Formula & Space group & Functional & Result \\
\hline
trigonal Mn$_2$SrSb$_2$ & #164 & r²SCAN+rVV10 & absolute value of eQV_zz/h at the manganese nucleus 8.66 MHz; maximum manganese nuclear quadrupole resonance (NQR) frequency 2.60 MHz; principal EFG component V$_{zz}$ at the Sb site -1.67 ×10²¹ V/m²; asymmetry parameter of the electric field gradient at Sb 0.00; absolute value of eQV_zz/h at the antimony nucleus 21.9 MHz; maximum antimony nuclear quadrupole resonance (NQR) frequency 6.57 MHz \\
LaGeSi & Imma & DFT-r2SCAN & absolute value of eQV_zz/h at the germanium nucleus 50.8 MHz; maximum germanium nuclear quadrupole resonance (NQR) frequency 8.15 MHz; principal EFG component V$_{zz}$ at the Si site -3.12 ×10²¹ V/m²; asymmetry parameter of the electric field gradient at Si 0.40 \\
tetragonal InNi$_4$Sr$_2$As$_3$ & #115 & DFT-r2SCAN & absolute value of eQV_zz/h at the indium nucleus 262 MHz; maximum indium nuclear quadrupole resonance (NQR) frequency 43.7 MHz \\
tetragonal CaRbICl$_2$ & #123 & r²SCAN+rVV10 & absolute value of eQV_zz/h at the calcium nucleus 2.62 MHz; maximum calcium nuclear quadrupole resonance (NQR) frequency 0.561 MHz; principal EFG component V$_{zz}$ at the I site 8.22 ×10²¹ V/m²; asymmetry parameter of the electric field gradient at I 0.00; absolute value of eQV_zz/h at the iodine nucleus 137 MHz; maximum iodine nuclear quadrupole resonance (NQR) frequency 41.0 MHz \\
triclinic C$_{16}$H$_{10}$ClNO$_2$ & #2 & r²SCAN+rVV10 & absolute value of eQV_zz/h at the chlorine nucleus 68.0 MHz; maximum chlorine nuclear quadrupole resonance (NQR) frequency 34.1 MHz \\
SrMgAgZn & R3m & DFT-r2SCAN & absolute value of eQV_zz/h at the magnesium nucleus 12.4 MHz; maximum magnesium nuclear quadrupole resonance (NQR) frequency 3.71 MHz; principal EFG component V$_{zz}$ at the Ag site 10.6 ×10²¹ V/m²; asymmetry parameter of the electric field gradient at Ag 0.00; principal EFG component V$_{zz}$ at the Zn site 5.39 ×10²¹ V/m²; asymmetry parameter of the electric field gradient at Zn 0.00 \\
monoclinic C$_7$H$_4$BrNO$_3$ & #14 & r²SCAN+rVV10 & absolute value of eQV_zz/h at the bromine nucleus 611 MHz; maximum bromine nuclear quadrupole resonance (NQR) frequency 307 MHz \\
CaNi3(CO3)4 & R32 & r²SCAN+U & absolute value of eQV_zz/h at the nickel nucleus 2.72 MHz; maximum nickel nuclear quadrupole resonance (NQR) frequency 1.36 MHz \\
orthorhombic ZnBa$_2$SbSe$_5$ & #36 & r²SCAN+rVV10 & absolute value of eQV_zz/h at the antimony nucleus 105 MHz; maximum antimony nuclear quadrupole resonance (NQR) frequency 30.7 MHz \\
orthorhombic Ga$_2$SrGe & #62 & DFT-r2SCAN & absolute value of eQV_zz/h at the germanium nucleus 27.8 MHz; maximum germanium nuclear quadrupole resonance (NQR) frequency 4.61 MHz \\
AmIBr & Pnma & r²SCAN+rVV10 & absolute value of eQV_zz/h at the bromine nucleus 42.6 MHz; maximum bromine nuclear quadrupole resonance (NQR) frequency 21.5 MHz \\
orthorhombic GaTb$_4$SbS$_9$ & #41 & DFT-r2SCAN & absolute value of eQV_zz/h at the antimony nucleus 336 MHz; maximum antimony nuclear quadrupole resonance (NQR) frequency 94.2 MHz \\